First-principles data

| formula | symmetry | case | theory | heat of formation [eV atom⁻¹] |
|---|---|---|---|---|
| Ga6NiEu | P4/mmm, No. 123 | - | HSE | -0.44 |
| GaFeMnW | P4_222, No. 93 | - | GGA-PBEsol | -0.09 |
| Mg2GeO4 | Imma, No. 74 | - | r²SCAN | -2.61 |
| Mn5Pt4Au | P4/mmm | spins ferromagnetic | r²SCAN | -0.60 |